Task: estimate the r²SCAN+rVV10 result for a C atom (in C5HF6O2; bonded to H and 2 C) of reacted hexafluoroacetylacetone (enol) (split into C5HF6O2 (on In) and H (on O)) on fluorinated bixbyite In2O3(111), with 3.4 bridging F per nm² (coverage 0.56 per nm²) (remark: other products may be lower).
Answer: interatomic distance between bonded C and H atoms 1.08 angstrom, shortest C–C bond length 1.39 angstrom, longest C-C bond distance 1.40 angstrom and Δz above the uppermost heavy atom of the adsorbate-free surface 1.9 angstrom

Q: What does r²SCAN+rVV10 give for a C atom (in C2H5; bonded to 3 H and C) of reacted ZnEt2 (split into C2H5Zn (on Ge and O) and C2H5 (on Si)) on Si0.5Ge0.5(100), with OH on each dimer's Si and H on its Ge, on alternate sides of the row (coverage 0.82 per nm²) (remark: one random arrangement of the alloy; other products may be lower)?
A: The interatomic distance between bonded C and H atoms is 1.09 angstrom, the r(C-C) is 1.53 angstrom and the Δz above the uppermost heavy atom of the adsorbate-free surface is 0.5 angstrom.

Task: estimate the r²SCAN+rVV10 result for a C atom (in a molecule with no bond to the surface; bonded to 3 H and C; one of 3 alike) of intact adsorbed tBuNH2 on a-SiO2 functionalized with OH at 4.1 groups/nm² (areal coverage of 0.69 per square nanometer) (remark: one small patch, and a learned potential made the glass; the surface is metastable, as it has a lower form; at best metastable, as a reacted form is lower).
Answer: interatomic distance between bonded C and H atoms 1.09 angstrom, r(C-C) 1.52 angstrom and Δz above the uppermost heavy atom of the adsorbate-free surface 0.0 angstrom

Task: estimate the r²SCAN+rVV10 result for a C atom (bonded to 3 H and C; C-C 1.51 Å; one of 3 alike) of intact adsorbed Si(OEt)4 on HfO2(-111) (monoclinic, fluorinated, F coverage 18.3 nm⁻²) (areal coverage of 0.76 per square nanometer) (remark: the surface is metastable, as it has a lower form; a bond of the surface opens).
Answer: interatomic distance between bonded C and H atoms 1.09 angstrom and Δz above the uppermost heavy atom of the adsorbate-free surface 4.5 angstrom

Q: What does r²SCAN+rVV10 give for a C atom (bonded to 2 H and C, and to Ge of the surface; one of 2 alike) of intact adsorbed C2H4 on bare Ge(100) p(2×2) surface with tilted dimers (areal coverage of 0.78 per square nanometer)?
A: The interatomic distance between bonded C and H atoms is 1.09 angstrom, the r(C-C) is 1.54 angstrom, the bond length between adsorbate C and surface Ge is 2.03 angstrom and the Δz above the uppermost heavy atom of the adsorbate-free surface is 1.5 angstrom.

Q: What does r²SCAN+rVV10 give for a C atom (in CH3In; bonded to 3 H and In) of reacted InMe3 (split into CH3In (on N) and 2 × CH3 (on Si)) on clean β-Si3N4(10-10) surface (areal coverage of 0.76 per square nanometer) (remark: other products may be lower)?
A: The interatomic distance between bonded C and H atoms is 1.09 angstrom, the interatomic distance between bonded C and In atoms is 2.12 angstrom and the Δz above the uppermost heavy atom of the adsorbate-free surface is 3.6 angstrom.

Task: estimate the r²SCAN+rVV10 result for a C atom (bonded to H, O and 2 C) of intact adsorbed AlMe2(OiPr) on bare (110) face of GaAs (areal coverage of 0.74 per square nanometer).
Answer: interatomic distance between bonded C and H atoms 1.09 angstrom, interatomic distance between bonded C and O atoms 1.48 angstrom, shortest C–C bond length 1.51 angstrom, longest C-C bond distance 1.52 angstrom and Δz above the uppermost heavy atom of the adsorbate-free surface 2.5 angstrom

Q: What does r²SCAN+rVV10 give for a C atom (bonded to 3 H and C; one of 4 alike) of intact adsorbed Hf(NEtMe)4 on W(110) (clean surface) (areal coverage of 0.67 per square nanometer)?
A: The interatomic distance between bonded C and H atoms is 1.09 angstrom, the r(C-C) is 1.53 angstrom and the Δz above the uppermost heavy atom of the adsorbate-free surface is 4.5 angstrom.

Q: What does r²SCAN+rVV10 give for a C atom (in C2H6In; bonded to 3 H and In; one of 2 alike) of the adsorbed product of the step InMe3 → InMe2* + Me* on Co(0001) (clean surface) (areal coverage of 1.19 per square nanometer) (remark: the product may have lower forms)?
A: The interatomic distance between bonded C and H atoms is 1.09 angstrom, the interatomic distance between bonded C and In atoms is 2.18 angstrom and the Δz above the uppermost heavy atom of the adsorbate-free surface is 3.5 angstrom.

Task: estimate the r²SCAN+rVV10 result for a C atom (bonded to 3 H and O; one of 4 alike) of intact adsorbed Hf(OMe)4 on amorphous Si2N2O slab with 1.7 NH2/nm², 3.4 OH/nm² and 3.4 NH/nm² on its surface (areal coverage of 0.85 per square nanometer) (remark: one small patch, and a learned potential made the glass; the surface is metastable, as it has a lower form).
Answer: interatomic distance between bonded C and H atoms 1.10 angstrom, interatomic distance between bonded C and O atoms 1.41 angstrom and Δz above the uppermost heavy atom of the adsorbate-free surface 1.5 angstrom

Q: What does r²SCAN+rVV10 give for a C atom (in C5H5Mn; bonded to H, 2 C and Mn; one of 5 alike) of the adsorbed product of the step Si-H* + MnCp2 → Si-Mn(C5H5)* + CpH on dimerized Si(100) (2×1) with a monolayer of H, one on each dimer atom (areal coverage of 0.85 per square nanometer) (remark: the product may have lower forms)?
A: The interatomic distance between bonded C and H atoms is 1.08 angstrom, the r(C-C) is 1.42 angstrom, the interatomic distance between bonded C and Mn atoms is 2.31 angstrom and the Δz above the uppermost heavy atom of the adsorbate-free surface is 3.9 angstrom.

Task: estimate the r²SCAN+rVV10 result for a C atom (bonded to 2 H and 2 C; 2.9 Å above the adsorbate-free surface's top heavy atom) of intact adsorbed Ru(EtCp)2 on bare cubic TaN(100), distorted (coverage 0.65 per nm²) (remark: the thin slab distorts; the surface is metastable, as it has a lower form; a lower magnetic state wasn't used; partly dissociated, with a bond stretched by over 18%; a bond of the surface opens).
Answer: interatomic distance between bonded C and H atoms 1.10 angstrom, shortest C–C bond length 1.49 angstrom and longest C-C bond distance 1.53 angstrom

Task: estimate the r²SCAN+rVV10 result for a C atom (in a molecule with no bond to the surface; bonded to 3 H and C; one of 3 alike) of intact adsorbed NEt3 on Cu(111) (clean surface) (areal coverage of 1.14 per square nanometer).
Answer: interatomic distance between bonded C and H atoms 1.09 angstrom, r(C-C) 1.51 angstrom and Δz above the uppermost heavy atom of the adsorbate-free surface 3.5 angstrom

Task: estimate the r²SCAN+rVV10 result for a C atom (bonded to H and 2 C, and to Ni of the surface) of adsorbed MgCp2 (with a ligand detached from its metal) on bare (110) face of NiAl (areal coverage of 1.08 per square nanometer) (remark: partly dissociated, with a bond stretched by over 18%).
Answer: interatomic distance between bonded C and H atoms 1.09 angstrom, shortest C–C bond length 1.43 angstrom, longest C-C bond distance 1.45 angstrom, bond length between adsorbate C and surface Ni 2.13 angstrom and Δz above the uppermost heavy atom of the adsorbate-free surface 2.1 angstrom

Task: estimate the r²SCAN+rVV10 result for a C atom (in a molecule with no bond to the surface; bonded to 3 H and O) of intact adsorbed Hf(MeCp)2Me(OMe) on hydroxylated (0001) surface of α-Al2O3 with a bridging OH density of 15.3 nm⁻² (areal coverage of 0.73 per square nanometer).
Answer: interatomic distance between bonded C and H atoms 1.10 angstrom, interatomic distance between bonded C and O atoms 1.41 angstrom and Δz above the uppermost heavy atom of the adsorbate-free surface 2.9 angstrom

Q: What does r²SCAN+rVV10 give for a C atom (bonded to H and 2 C) of intact adsorbed acetylacetone (enol) on clean anatase TiO2(101) surface (areal coverage of 0.86 per square nanometer)?
A: The interatomic distance between bonded C and H atoms is 1.08 angstrom, the shortest C–C bond length is 1.38 angstrom, the longest C-C bond distance is 1.42 angstrom and the Δz above the uppermost heavy atom of the adsorbate-free surface is 2.8 angstrom.

Q: What does r²SCAN+rVV10 give for a C atom (in C8H19N2Ta; bonded to 3 H and C; one of 5 alike) of the adsorbed product of the step O-H* + O-Ta(NtBu)(NEt2)2* → (O)2Ta(NtBu)(NEt2)* + HNEt2 (earlier: Ta(NtBu)(NEt2)3 binds at O-H and loses NEt2 as HNEt2) on a-InGaZnO4 functionalized with OH at 6.9 groups/nm² (areal coverage of 0.86 per square nanometer) (remark: one small patch, and a learned potential made the glass; the surface is metastable, as it has a lower form; the product may have lower forms)?
A: The interatomic distance between bonded C and H atoms is 1.09 angstrom, the r(C-C) is 1.53 angstrom and the Δz above the uppermost heavy atom of the adsorbate-free surface is 2.9 angstrom.

Task: estimate the r²SCAN+rVV10 result for a C atom (in C3H10NSi; bonded to 3 H and Si; one of 3 alike) of reacted SiMe3(NHSiMe3) (split into C3H9Si (on Si) and C3H10NSi (on Si)) on bare NiSi (010) substrate (Pnma axes, b < a, c) (areal coverage of 0.44 per square nanometer) (remark: the thin slab distorts; the surface is metastable, as it has a lower form; other products may be lower).
Answer: interatomic distance between bonded C and H atoms 1.09 angstrom, interatomic distance between bonded C and Si atoms 1.87 angstrom and Δz above the uppermost heavy atom of the adsorbate-free surface 4.6 angstrom

Q: What does r²SCAN+rVV10 give for a C atom (in C5H7O2; bonded to H and 2 C) of reacted acetylacetone (enol) (split into C5H7O2 (on Sn) and H (on O)) on bare rutile SnO2(110) (coverage 0.78 per nm²) (remark: other products may be lower)?
A: The interatomic distance between bonded C and H atoms is 1.08 angstrom, the shortest C–C bond length is 1.39 angstrom, the longest C-C bond distance is 1.40 angstrom and the Δz above the uppermost heavy atom of the adsorbate-free surface is 2.0 angstrom.

Task: estimate the r²SCAN+rVV10 result for a C atom (bonded to 3 H and Pt; one of 2 alike) of intact adsorbed Pt(MeCp)Me3 on Rh(111) (clean surface) (areal coverage of 1.01 per square nanometer) (remark: partly dissociated, with a bond stretched by over 18%).
Answer: interatomic distance between bonded C and H atoms 1.09 angstrom, interatomic distance between bonded C and Pt atoms 2.09 angstrom and Δz above the uppermost heavy atom of the adsorbate-free surface 3.9 angstrom

Q: What does r²SCAN+rVV10 give for a C atom (bonded to H, O and 2 C) of intact adsorbed AlMe2(OiPr) on (0001) surface of 4H-SiC with every top-layer Si atom terminated by a single OH (areal coverage of 1.02 per square nanometer) (remark: an idealized termination)?
A: The interatomic distance between bonded C and H atoms is 1.10 angstrom, the interatomic distance between bonded C and O atoms is 1.45 angstrom, the r(C-C) is 1.52 angstrom and the Δz above the uppermost heavy atom of the adsorbate-free surface is 3.0 angstrom.

Task: estimate the r²SCAN+rVV10 result for a C atom (in C11H10Co2O5; bonded to 3 H and C; one of 3 alike) of the adsorbed product of the step CCTBA → CO* + C11H10Co2O5* (CCTBA dissociates at its Co-C bond) on Al(111) (clean surface) (areal coverage of 0.91 per square nanometer) (remark: the product may have lower forms).
Answer: interatomic distance between bonded C and H atoms 1.09 angstrom, r(C-C) 1.53 angstrom and Δz above the uppermost heavy atom of the adsorbate-free surface 3.6 angstrom

Task: estimate the r²SCAN+rVV10 result for a C atom (bonded to H, 2 C and Ru; C-C 1.43 to 1.44 Å, C-Ru 2.17 Å; one of 3 alike) of intact adsorbed Ru(EtCp)2 on Pd(111) (clean surface) (areal coverage of 0.95 per square nanometer) (remark: partly dissociated, with a bond stretched by over 18%).
Answer: interatomic distance between bonded C and H atoms 1.08 angstrom and Δz above the uppermost heavy atom of the adsorbate-free surface 3.1 angstrom

Task: estimate the r²SCAN+rVV10 result for a C atom (in C3H8N; bonded to 2 H, N and C) of reacted Zr(NEtMe)4 (split into C9H24N3Zr (on Mo and O) and C3H8N (on Mo)) on Mo(110), with half a layer of O in threefold hollows (2×1) (coverage 0.55 per nm²) (remark: other products may be lower).
Answer: interatomic distance between bonded C and H atoms 1.10 angstrom, interatomic distance between bonded C and N atoms 1.48 angstrom, r(C-C) 1.52 angstrom and Δz above the uppermost heavy atom of the adsorbate-free surface 1.7 angstrom